ordered In₀.₅Ga₀.₅AlBAs₃ (Pm) / HSE / heat of formation -0.19 eV per atom
Co-Pt-Ni compound CoPtNi₂ (I4/mmm) / HSE (remark: doubtful: it includes the strain energy of another functional's geometry) / heat of formation -0.21 eV per atom
Bi₄Se₃O₄ (Amm2) / SCAN+rVV10 (remark: doubtful: it includes the strain energy of another functional's geometry) / heat of formation -0.83 eV per atom
MnCoNiSe3 (P21/m) / r2SCAN+rVV10 (remark: doubtful) / heat of formation -0.40 eV per atom
Ge₅Si₄C (R3m) / PET-OMat-S (machine-learned potential) / heat of formation 0.27 eV per atom
GeGaSbSe (P3m1), two-dimensional (2D) nanosheet, 1 layer / MS1 (remark: doubtful: it includes the strain energy of another functional's geometry) / heat of formation -0.20 eV per atom
ordered Sc₂Sn₀.₇₅Ge₀.₂₅Se (R3̄m) / r2SCAN-L (remark: doubtful: it includes the strain energy of another functional's geometry) / heat of formation -1.17 eV per atom
KBiSTe (R3m) / r²SCAN / heat of formation -0.82 eV per atom
Au-Ag-Cu compound Au₂Ag₃Cu₂ (Cmmm) / r²SCAN / heat of formation -0.02 eV per atom
Mo₃PtSe₃STe₄ (Cm) / GGA-PBEsol / heat of formation -0.42 eV per atom
ordered YAl₀.₂₅Ga₀.₇₅O₃ (P1̄) / MACE-MPA-0+D3(BJ) (machine-learned potential) / heat of formation -3.11 eV per atom
ordered In₀.₅Al₀.₅P₀.₅Sb₀.₅ (Cc) / PET-OMat-S (machine-learned potential) / heat of formation -0.25 eV per atom
Cs₂NaLaBr₂Cl₄ (I4/mmm) / SevenNet-l3i5+D3(BJ) (machine-learned potential) / heat of formation -2.23 eV per atom
Hf-Ta-Ru compound Hf₂TaRu (P4/mmm) / PET-MAD-S 1.6 (machine-learned potential) / heat of formation -0.38 eV per atom
scandium silicide Sc₂Si₃ (Fdd2) / r²SCAN / heat of formation -0.62 eV per atom
YSc3Sb3Te (Amm2) / HSE (remark: doubtful: it includes the strain energy of another functional's geometry) / heat of formation -1.26 eV per atom
barium ruthenium oxide Ba₂Ru₃O₁₀ (C2/m) / GAM (remark: doubtful: it includes the strain energy of another functional's geometry) / heat of formation -1.14 eV per atom
Zr4NbZn5 (P4/mmm) / r²SCAN / heat of formation -0.24 eV per atom
potassium barium antimonide KBaSb (F4̄3m) / r²SCAN / heat of formation -0.98 eV per atom
Ca-Cu compound CaCu₃ (R3̄m) / optB88-vdW / heat of formation -0.12 eV per atom
Mg3In2Ga (Cmmm) / SevenNet-l3i5 (machine-learned potential) / heat of formation -0.10 eV per atom
Hf-Mn-Fe compound Hf₃Mn₂Fe (P4/mmm) / r²SCAN (remark: doubtful: it includes the strain energy of another functional's geometry) / heat of formation -0.05 eV per atom
FrLiPo (P4/nmm) / r²SCAN / heat of formation -1.07 eV per atom
zinc indium sulfide ZnIn₂S₄ (P4̄2m) / PET-OMat-S (machine-learned potential) / heat of formation -0.64 eV per atom